Simulation summary

Q: What does HISS give for V_O–F complex near the a-HfO2/a-InGa3Zn2O8 interface (0.7 Å into the amorphous InGa3Zn2O8 from interface 1) (remark: one site in one model; not checked against measurements)?
A: The detachment energy of fluorine as a free atom when the Fermi level lies at the conduction band edge of amorphous InGa3Zn2O8 is 4.74 eV.